Na2Ti3O7-type Li2Ti3O7, Ti-site In (In_Ti) (site 3 of 3), sublattice concentration 1/12 | DFT (r2SCAN) | a 7.567 Å | length of lattice vector b 3.746 Å | unit cell dimension c 9.421 Å | mean distance between the dopant and its 5 nearest neighbours 2.102 Å | relative change in mean atomic volume 1.716 %
wolframite-type ScTaO4, Ta-site Se (Se_Ta), sublattice concentration 1/4 | hybrid DFT (HSE06) | a 4.758 Å | length of lattice vector b 5.680 Å | unit cell dimension c 5.100 Å | mean distance between the dopant and its 6 nearest neighbours 1.955 Å | relative change in mean atomic volume -1.182 %
Al2AsSb [Pm], Cd substituting for Al (site 5 of 6), 8.33% Cd | DFT (r2SCAN) | a 7.250 Å | length of lattice vector b 4.181 Å | unit cell dimension c 10.42 Å | mean distance between the dopant and its 4 nearest neighbours 2.732 Å | relative change in mean atomic volume 0.856 %
Rb3AuSn4 [Pmmn], Ni substituting for Au, 1 in 4 | DFT (r2SCAN) | a 7.284 Å | length of lattice vector b 13.31 Å | unit cell dimension c 6.497 Å | mean distance between the dopant and its 4 nearest neighbours 2.621 Å | relative change in mean atomic volume -0.889 %